First-principles data

crystal & space group & theory & remark & energy of mixing ΔE$_{mix}$ (reference states: Ga$_{2}$AlAsTe$_{3}$ and Ga$_{2}$AlAsS$_{3}$, both in space group Cm) [meV per atom] \\
\hline
Ga$_{2}$AlAsTeS$_{2}$ & Cm & rSCAN & doubtful: it includes the strain energy of another functional's geometry & 46.41 \\